Calculated properties

Crystal & Symmetry & Case & Method & Remark & Result \\
\hline
GaAl3N4 & I-42m & interstitial Li & a hydrogen-like model (on r2SCAN's band mass) & a hydrogen-like estimate & depth of the donor charge transition level from the CBM 0.08 eV; deepest defect level measured from the nearest band edge 0.08 eV \\
MnPt3Se7 & P-3 & - & HSE06 & - & calculated minimum direct band gap 0.91 eV \\